crystal & theory & remark & binding energy of the free neutral atom to the sheet (positive if bound) [eV] \\
\hline
adsorbed F atom on an isolated WSe$_2$ monolayer (2H polytype) with both in-plane lattice constants expanded by 2% & r2SCAN+rVV10 & not checked against measurements & 1.55 \\